DFT results

## PbCd2SeTe2 in Cm, (010) surface, 4.5 Å film
PBEsol results
VBM depth below vacuum: 5.36 eV

## Au1 Br4 Cs5 (110) surface in I4/mmm, No. 139, 14.4 Å film
AM05 results
VBM depth below vacuum: 4.41 eV